DFT results

Calculations on a surface Ru atom (bonded to 6 Al and 4 Ru, and to Si of the adsorbate; level with the adsorbate-free surface's top heavy atom) beside reacted SiF4 (split into F3Si (on Ru) and F (on Al and Ru)) on clean RuAl(110) surface (surface coverage 1.00 nm⁻²) with RPBE ΔSCF on r2SCAN+rVV10 geometries (remark: its lab check passed, but had no case like this; other products may be lower) yield a ruthenium 3d5/2 core-electron binding energy shift (ΔCEBE) from the same level in the substrate of 0.21 eV.